ScZrRhPd (space group No. 216)
functional: r²SCAN
elastic tensor component C11: 181 GPa
elastic tensor component C12: 131 GPa
elastic tensor component C44: 44.9 GPa

Co2P3O10 (space group No. 2)
functional: r2SCAN+U
elastic tensor component C45: 1.0 GPa
elastic tensor component C46: 10.7 GPa
elastic tensor component C56: -3.2 GPa

Sr2Ni5Zn5 (space group No. 47)
functional: r²SCAN
elastic tensor component C44: 41.0 GPa
elastic tensor component C55: 45.0 GPa
elastic tensor component C66: 60.0 GPa

ReC2O2I2 (space group No. 148)
functional: r2SCAN+rVV10
elastic tensor component C11: 18.7 GPa
elastic tensor component C12: 4.1 GPa
elastic tensor component C13: 4.8 GPa
elastic tensor component C33: 27.4 GPa
elastic tensor component C44: 3.9 GPa
elastic tensor component C14: 0.7 GPa

Ca2ScHfO6 (space group P21/c)
functional: r²SCAN
elastic tensor component C11: 233 GPa
elastic tensor component C12: 93.4 GPa
elastic tensor component C13: 117 GPa
elastic tensor component C22: 257 GPa
elastic tensor component C23: 118 GPa
elastic tensor component C33: 195 GPa

V3MoRu2 (space group No. 65)
functional: r²SCAN
elastic tensor component C44: 102 GPa
elastic tensor component C55: 103 GPa
elastic tensor component C66: 144 GPa

Pd3SbAs (space group No. 12)
functional: r²SCAN
elastic tensor component C44: 31.7 GPa
elastic tensor component C55: 55.6 GPa
elastic tensor component C66: 11.2 GPa
elastic tensor component C15: -0.6 GPa
elastic tensor component C25: 15.9 GPa
elastic tensor component C35: -3.6 GPa

Ba4Ta2WO12 (space group No. 160)
functional: r²SCAN
elastic tensor component C11: 242 GPa
elastic tensor component C12: 79.1 GPa
elastic tensor component C13: 67.6 GPa
elastic tensor component C33: 184 GPa
elastic tensor component C44: 52.1 GPa
elastic tensor component C14: 15.5 GPa

Ba2SrY2Cu2PtO10 (space group No. 12)
functional: r²SCAN
elastic tensor component C11: 252 GPa
elastic tensor component C12: 78.1 GPa
elastic tensor component C13: 91.3 GPa
elastic tensor component C22: 232 GPa
elastic tensor component C23: 54.5 GPa
elastic tensor component C33: 147 GPa

Ca2GaSbSe5 (space group No. 36)
functional: r2SCAN+rVV10
elastic tensor component C11: 102 GPa
elastic tensor component C12: 27.6 GPa
elastic tensor component C13: 33.9 GPa
elastic tensor component C22: 70.8 GPa
elastic tensor component C23: 39.3 GPa
elastic tensor component C33: 70.7 GPa

Y3AuIn3Ge2 (space group No. 189)
functional: r²SCAN
elastic tensor component C11: 104 GPa
elastic tensor component C12: 70.8 GPa
elastic tensor component C13: 55.0 GPa
elastic tensor component C33: 138 GPa
elastic tensor component C44: 36.6 GPa

CrMo2Se4S2 (space group No. 7)
functional: r2SCAN+rVV10
elastic tensor component C44: 67.7 GPa
elastic tensor component C55: 16.1 GPa
elastic tensor component C66: 15.0 GPa
elastic tensor component C15: -0.6 GPa
elastic tensor component C25: -0.8 GPa
elastic tensor component C35: -13.2 GPa